DFT results

When MgNiB (space group Pnma) is calculated with r2SCAN, for the best-conducting or the mean polarisation (remark: above a zero of ε1 at 2.99 eV that is too damped to count), the lowest plasmon energy (best-conducting or mean polarization) is 10.08 eV.
We ran DFT-r2SCAN on LaAgO₃ (space group Pnma) and found that its mass density is 6.87 g/cm³, its decomposition energy (negative if stable) is 58 meV per atom and its cohesive energy is 5.00 eV per atom.
We ran DFT-r2SCAN on CaBN (space group Pnma) and found that its mass density is 2.51 g/cm³, its decomposition energy (negative if stable) is 313 meV per atom, its cohesive energy is 5.16 eV per atom and its electronic DOS g(E_F) is 0.04 per eV per atom.
We ran DFT-r2SCAN on BaAlSiBi (space group I4/mmm) and found that its total magnetic moment per atom is 0.00 Bohr magnetons per atom.